Formula & Space group & Theory & Re(ε) at 633 nm & Imaginary relative permittivity (2nk) at 633 nm \\
\hline
MgRhGa & P-6m2 & DFT (r2SCAN) & -0.56 & 17 \\